DFT results

r2SCAN predicts that V2RuRh (Amm2) has a main component V_zz of the EFG tensor at Ru of -1.81 ×10²¹ V/m², an EFG asymmetry parameter η at the Ru site of 0.98, a magnitude of the Ru quadrupole coupling constant of 20.2 MHz, a highest nuclear quadrupole resonance frequency of ruthenium of 5.35 MHz, a main component V_zz of the EFG tensor at Rh of 2.18 ×10²¹ V/m² and an EFG asymmetry parameter η at the Rh site of 0.35. r2SCAN gives Ti4C2AsSe (P-6m2) a product of resistivity and electron mean free path along the least favourable axis of 25.7 ×10⁻¹⁶ Ω m². r2SCAN + spin-orbit coupling predicts that CsLu(SeO4)2 (P-3) has an energy separation of the spin-split valence bands of 0.00 meV, a linear-in-k valence-band spin-splitting parameter of 0.00 eV Å, a spin-orbit-induced spin splitting in the conduction band of 0.00 meV and a conduction-band spin-splitting constant α of 0.00 eV Å. r2SCAN gives Ir5InGa4 (P4/mmm) an E_form of -0.4 eV per atom. r2SCAN+rVV10 gives Sn4Sb2P (R-3m) a number of 5p electrons per antimony atom in filled states of 3.4, a Sb 5p-band center vs. E_F (occupied states) of -2.92 eV, a number of 3p electrons per phosphorus atom in filled states of 3.7 and a P 3p-band center vs. E_F (occupied states) of -3.37 eV. r2SCAN gives Ba2MgPt4Ga3 (P-4m2) a main component V_zz of the EFG tensor at Ba of -2.26 ×10²¹ V/m², an EFG asymmetry parameter η at the Ba site of 0.25, a magnitude of the Ba quadrupole coupling constant of 12.9 MHz, a highest nuclear quadrupole resonance frequency of barium of 6.52 MHz, a main component V_zz of the EFG tensor at Mg of 0.85 ×10²¹ V/m² and an EFG asymmetry parameter η at the Mg site of 0.00. r2SCAN+rVV10 gives RuI2Br (Amm2) an avg. Bader vol. (Ru) of 15.1 Å^3, an avg. Bader vol. (I) of 38.3 Å^3 and an avg. Bader vol. (Br) of 32.0 Å^3. r2SCAN predicts that Ba2SrCu2 (P4/mbm) has a main component V_zz of the EFG tensor at Ba of 5.18 ×10²¹ V/m², an EFG asymmetry parameter η at the Ba site of 0.79, a magnitude of the Ba quadrupole coupling constant of 29.5 MHz, a highest nuclear quadrupole resonance frequency of barium of 16.2 MHz, a main component V_zz of the EFG tensor at Sr of 0.88 ×10²¹ V/m² and an EFG asymmetry parameter η at the Sr site of 0.00. r2SCAN predicts that CoS2 (Pnma) has a Co–S nearest-neighbor distance of 2.19 Å and a NN S–S separation of 2.20 Å. r2SCAN gives Zr6PdN (P-1) a main component V_zz of the EFG tensor at N of 1.18 ×10²¹ V/m², an EFG asymmetry parameter η at the N site of 0.69, a magnitude of the N quadrupole coupling constant of 0.585 MHz and a highest nuclear quadrupole resonance frequency of nitrogen of 0.539 MHz. r2SCAN gives K2ZnSnO4 (I-4) a calculated smallest direct band-gap energy E_g,dir of 2.35 eV and a calculated E_g (with SOC) of 2.35 eV. r2SCAN shifted to the HSE06 gap predicts that Ca3(AsO4)2 (C2/m) has a refractive index at 589 nm for light polarized almost perpendicular to the bc plane of 1.71, a b-axis refractive index at 589 nm of 1.76 and a refractive index at 589 nm at 4° to the c axis of 1.76. r2SCAN+rVV10 gives Rb4VTe4 (P42/nmc) an effective hole mass parallel to the ab plane of 9.8 m_0 and a m_h* (∥ c) of 8.2 m_0. r2SCAN+rVV10 shifted to the HSE06 gap gives FrLuHgS3 (Cmcm) a n_a(589 nm) of 2.40, a b-axis refractive index at 589 nm of 2.31 and an index of refraction along c at a wavelength of 589 nm of 2.56. r2SCAN predicts that Ba2Zn2As2O (P63/mmc) has an electron effective mass in the ab plane of 0.063 m_0 and a m_e*[001] of 0.32 m_0. r2SCAN predicts that Tm2O2(CN2) (P-3m1) has a number of 2p electrons per nitrogen atom in filled states of 3.9 and a centroid of the occupied N 2p PDOS (E_VBM = 0) of -3.01 eV.